Calculated properties

At the MS-PBEl level, AuAlSe2 (space group R-3m) shows an orientationally averaged effective hole mass (harmonic average) of 0.523 mₑ. At the MS0 level, Na2In2S3Se (space group C2) shows an orientationally averaged effective hole mass (harmonic average) of 0.738 mₑ. At the PBEsol level, MgCaC4 (space group Cmmm, no. 65) shows an orientationally averaged effective hole mass (harmonic average) of 1.306 mₑ. At the r2SCAN level, HfZnN2 (space group I-42d, no. 122) (remark: doubtful) shows an orientationally averaged effective hole mass (harmonic average) of 1.090 mₑ. According to PBEsol, AlAcLi2Se3S (space group Cm, no. 8) has an orientationally averaged effective hole mass (harmonic average) of 0.602 mₑ, an arithmetic mean of the Voigt and Reuss shear moduli of 26.39 GPa, a Young's modulus (Voigt–Reuss–Hill average) of 67.77 GPa, a polycrystalline Poisson's ratio ν (Hill average) of 0.284 and a polycrystalline longitudinal sound velocity of 4.198 km/s. According to r2SCAN+D3(BJ), HfZr2SSe5 (space group Cm) has an orientationally averaged effective hole mass (harmonic average) of 0.586 mₑ, a maximum zone-centre vibrational frequency of the computational cell of 296.3 1/cm and a mixing enthalpy with respect to P31m Zr3SSe5 and P31m Hf3SSe5 of 0.377 meV per atom. According to TM, SnAl4As2Se (space group I-42m, no. 121) has an orientationally averaged effective hole mass (harmonic average) of 0.374 mₑ. At the LDA level, ordered PbHf0.5Zr0.5O3 (space group P1, no. 1) shows an orientationally averaged effective hole mass (harmonic average) of 0.791 mₑ. According to r2SCAN+rVV10, HfSnSi2O8 (space group Cmmm, no. 65) has an orientationally averaged effective hole mass (harmonic average) of 1.541 mₑ. At the PBEsol+D3(BJ) level, ordered ZnGeP0.5As1.5 (space group C2, no. 5) shows an orientationally averaged effective hole mass (harmonic average) of 0.108 mₑ. At the PBEsol level, Ga5P3Se3 (space group Pmm2, no. 25) shows an orientationally averaged effective hole mass (harmonic average) of 0.457 mₑ, an arithmetic mean of the Voigt and Reuss shear moduli of 33.27 GPa, a Young's modulus (Voigt–Reuss–Hill average) of 83.42 GPa, a polycrystalline Poisson's ratio ν (Hill average) of 0.254 and a polycrystalline longitudinal sound velocity of 4.656 km/s. According to PBEsol, BiSc3In2N6 (space group P3m1) has an orientationally averaged effective hole mass (harmonic average) of 0.559 mₑ.